{"formula": "LuNbS₃O", "sg": "C2", "xc": "PBEsol", "formation energy [eV per atom]": -1.7}
{"formula": "Cu₂AuIn", "sg": "P4/mmm", "xc": "rev-vdW-DF2", "volume [Å³ per atom]": 16}
{"formula": "Mo₃AsP₂", "sg": "R32", "xc": "PET-OMAD-S (machine-learned potential)", "volume [Å³ per atom]": 15}
{"formula": "Ba2La4S7O", "sg": "R3m", "xc": "r2SCAN+D4", "hole mass (harmonic mean over directions) [m_e]": 1.544}
{"formula": "wurtzite ZnSe", "sg": "P63mc", "case": "-1.5% biaxial strain in the (10-10) plane", "xc": "r2SCAN+D4", "computed smallest direct gap [eV]": 2.014, "experiment": "unstrained ZnSe (wurtzite, P63mc): band gap 2.8 eV (300 K, direct)"}
{"formula": "NbAu₃", "sg": "P4/mmm", "xc": "r2SCAN", "computed band gap [eV]": 0.0}
{"formula": "ordered AlP₀.₈Sb₀.₂", "sg": "Imm2", "xc": "PET-MAD-S 1.6 (machine-learned potential)", "lowest optical phonon at the zone centre (negative if imaginary) [cm⁻¹]": 73.94, "mean lattice thermal conductivity at 300 K [W/(m K)]": 29.33, "mean lattice thermal conductivity at 300 K with a single isotope of each element [W/(m K)]": 29.59}
{"formula": "Mg₂Zn₃CdO₆", "sg": "P1", "xc": "LDA", "remark": "doubtful: it includes the strain energy of another functional's geometry", "energy of mixing from MgZn2O3 and MgCd2O3 in the Cc structure [meV/atom]": 10.53}
{"formula": "Hf₅Ni₃", "sg": "P4/mmm", "xc": "vdW-DF-cx", "density of states within about 0.2 eV of the Fermi level [states/eV per atom]": 0.913}
{"formula": "CrSnO₂", "sg": "P6₃/mmc", "case": "(112̄0) biaxial strain, ε∥ = +1.5%, ε⊥ = 0", "xc": "LDA", "remark": "doubtful: the average over energy may be far from the value at the Fermi level itself, and can even change the other way", "density of states within about 0.2 eV of the Fermi level [states/eV per atom]": 0.171, "spin polarisation near the Fermi level [%]": 41.76}
{"formula": "Co₃NiAl₄", "sg": "Im3̄m", "xc": "MACE-MPA-0 (machine-learned potential)", "formation energy [eV per atom]": -0.6}
{"formula": "CoNiAg", "sg": "I4mm", "xc": "HSE06", "remark": "doubtful: the cell isn't fully relaxed", "density of states within about 0.2 eV of the Fermi level [states/eV per atom]": 0.301, "spin polarisation near the Fermi level [%]": -25.35, "largest spin moment on one atom [μB]": 2.026}
{"formula": "ordered InPSTe₂.₅Se₀.₅", "sg": "P1", "xc": "SCAN+rVV10", "remark": "doubtful: it includes the strain energy of another functional's geometry", "formation energy [eV per atom]": -0.2}
{"formula": "CoNi2", "sg": "I4/mmm", "case": "-1% biaxial strain in the (001) plane", "xc": "optB88-vdW", "magnetic moment [μB per atom]": 1.0}
{"formula": "Rb₃SbTe₃", "sg": "R3m", "xc": "evGW0@PBEsol", "computed smallest direct gap [eV]": 2.214}
{"formula": "GdGa₃O₆", "sg": "C2/m", "xc": "SevenNet-0 (machine-learned potential)", "volume [Å³ per atom]": 13}